Calculated properties

crystal; space group; system; theory; theoretical E_gap [eV]; experimental value
In7Pt4Sn; P-43m; -; r2SCAN meta-GGA; 0.00; -
boron trichloride; P63/m; -; HSE06+D3; 6.20; -
C15 TaV2; Fd-3m; -3% uniaxial strain along [110]; HSE06 hybrid DFT; 0.00; unstrained TaV2 (C-15, Fd-3m): band gap 0 eV (a metal, no gap)
Ga2SnSrZn; Imm2; -; MGGAC; 0.00; -